First-principles data

* Sr2AsCl [R-3m]: DFT-LDA conduction-band effective mass 0.24 m_0